Computed values

Calculations on the band of the O-H stretch of OH bonded to La and Si (one mode per cell) at the reacting site before the step La-O-H* + HfCl4 → La-O-HfCl3* + HCl (earlier: LaCp3 binds at O-H and loses Cp as CpH, then H2O replaces the grafted group's Cp with OH, releasing CpH (twice)) on low-cristobalite SiO2(101) (single-silanol coverage: 4.9 nm⁻²) (slab model with a cell area of 1.6 nm²) with DFT (PBEsol) (remark: such values missed their lab check in r2SCAN+rVV10; other bonds also changed, which the equation doesn't show) yield a band position (harmonic approximation) of 3643 cm⁻¹.